formula, space group, functional, result
BiVMoO7, P-1, G0W0@r²SCAN, bandgap calculated with G0W0 3.03 eV
Pd6Cu2AsS, P2, HSE06, enthalpy of formation -0.32 eV atom⁻¹